Calculated properties

In5GaSb6 (#6) by PET-OMat-S (machine-learned potential) => bulk elastic modulus 40 GPa
La2YH6F3 (#166) by r2SCAN => bulk elastic modulus 62 GPa
Li2TaNbO6 (#38) by PBEsol => bulk elastic modulus 74 GPa
BaSr3O2I4 (#8) by MACE-MPA-0 (machine-learned potential) => bulk elastic modulus 25 GPa
TaWCN (#25) by SevenNet-0 (machine-learned potential) => bulk elastic modulus 291 GPa
Ga2Al4P2Sb3As (#1) by MACE-MPA-0+D3(BJ) (machine-learned potential) => bulk elastic modulus 74 GPa
Ba7SrZn4S12 (#6) by PET-MAD-S 1.6+D3(BJ) (machine-learned potential) => bulk elastic modulus 47 GPa
HgZn3S2Se2 (#38) by PET-OMat-S (machine-learned potential) => bulk elastic modulus 56 GPa
Sn3SiC4 (#215) by PBEsol => bulk elastic modulus 154 GPa
cubic CaTiO3 (Pm-3m) by PBEsol => bulk elastic modulus 190 GPa; vs experimental value: CaTiO3 (GdFeO3-type perovskite, Pnma): bulk modulus 171 GPa (isothermal, from high-pressure compression)
SnGeSSe (Pmc21) by PET-OMat-S (machine-learned potential) => bulk elastic modulus 20 GPa
Ba2TiRuO6 (#123) by SevenNet-0 (machine-learned potential) => bulk elastic modulus 150 GPa
ScInGaN3 (#11) by PBE => bulk elastic modulus 182 GPa
SiGe7 (P-43m) by GFN1-xTB (tight binding) => bulk elastic modulus 69 GPa
SeS5 (#5) by PET-OMat-S+D3(BJ) (machine-learned potential) => bulk elastic modulus 16 GPa
Mg2Zn2S3Te (#38) by MACE-MPA-0 (machine-learned potential) => bulk elastic modulus 51 GPa
Cd2ZnTe3 (#36) by bond-order (force field) => bulk elastic modulus 43 GPa
Ba3In2Sb4 (#12) by SevenNet-0 (machine-learned potential) => bulk elastic modulus 23 GPa
Sc2TiRu3 (#164) by PET-OMat-S (machine-learned potential) => bulk elastic modulus 160 GPa
LuScSbBi (#160) by PET-OMAD-S (machine-learned potential) => bulk elastic modulus 56 GPa
HfTiZr2Si4O16 (#5) by PBE => bulk elastic modulus 216 GPa
MgCdIn4O8 (#216) by PBE => bulk elastic modulus 128 GPa
Zn5S4Se (#160) by Stillinger-Weber (force field) => bulk elastic modulus 83 GPa
zinc silicon nitride (#160) by PBE => bulk elastic modulus 168 GPa
Hg4Se3S (#215) by AM05 => bulk elastic modulus 51 GPa
Be2Si2As3P (#6) by SevenNet-l3i5 (machine-learned potential) => bulk elastic modulus 79 GPa
zincblende aluminum phosphide by PBE => bulk elastic modulus 81 GPa; vs experimental value: bulk modulus 95 GPa
Ca6Ge2SO (#225) by PBE => bulk elastic modulus 47 GPa
Sc2InGaAl4O12 (#1) by MACE-MPA-0 (machine-learned potential) => bulk elastic modulus 155 GPa
Si3Ge5 (P-43m) by PBE => bulk elastic modulus 71 GPa
Ge3Si3N8 (Cc) by SevenNet-0 (machine-learned potential) => bulk elastic modulus 182 GPa
In4Ga4S3Se5 (#6) by PET-OMAD-S+D3(BJ) (machine-learned potential) => bulk elastic modulus 36 GPa